Computed values

Formula; Symmetry; Case; Functional; Remark; Result; observed
rhombohedral NiMnSTe; #160; two-dimensional (2D) nanosheet, 1 layer thick; r²SCAN; doubtful; "average DOS within approximately ±0.2 eV of the Fermi level 0.385 states/eV per atom; spin polarisation of the electronic states near the Fermi level 53.51 %; maximum local spin moment 4.077 Bohr magnetons"; -
TiAl3-type Pt3V; -; -; LDA (VWN); -; "average DOS within approximately ±0.2 eV of the Fermi level 1.004 states/eV per atom; mean Fermi velocity ⟨vF⟩ 2.921 10⁵ m/s; maximum local spin moment 0.000 Bohr magnetons"; Pt3V (phase not stated): ordered moment 1 μB (for V, 1.7 K, atomically ordered)
AgPd8; -; thin film exposing the (100) face, thickness ≈ 8 Å, indexed as {110} in the underlying cubic cell; LDA; -; average DOS within approximately ±0.2 eV of the Fermi level 1.930 states/eV per atom; -
trigonal Ga2Cu2MgSr; #164; (11-20) slab, slab thickness = 8.5 Å; PBEsol; -; average DOS within approximately ±0.2 eV of the Fermi level 0.406 states/eV per atom; -
tetragonal Mo2W3Nb; #123; -; WC; -; average DOS within approximately ±0.2 eV of the Fermi level 0.480 states/eV per atom; -
hexagonal InPd3; #194; -; MS-PBEl; -; average DOS within approximately ±0.2 eV of the Fermi level 0.841 states/eV per atom; -
trigonal CuNi3Ca2Si2; #156; (11-20) slab, slab thickness = 9.9 Å; HSE06; -; average DOS within approximately ±0.2 eV of the Fermi level 0.426 states/eV per atom; -
cubic CoMoSi; #216; (110) slab, slab thickness = 3.9 Å; LDA; -; "average DOS within approximately ±0.2 eV of the Fermi level 1.205 states/eV per atom; maximum local spin moment 0.002 Bohr magnetons"; -